Simulation summary

According to PBE0@PBE, hexagonal GaInO₆Y₂ (space group P6̄m2) (+2% biaxial (0001) strain at constant perpendicular cell length) has a computed band gap of 4.46 eV.

According to PBEsol, tetragonal Br₄Cd₃F₂ (space group I4/mmm) (+0.8% isotropic strain within the (001) plane) has a volume of 30.0 Å³/atom.

According to SevenNet-l3i5 (machine-learned potential), monoclinic CaLi₂S₄Zr (space group Pc) (remark: without LO-TO splitting) has a top optical phonon of 359 cm-1.

At the HSE06 level, w-indium nitride shows a computed smallest direct gap of 0.536 eV. In experiments on InN (P63mc), the band gap is 0.7 eV (300 K, direct).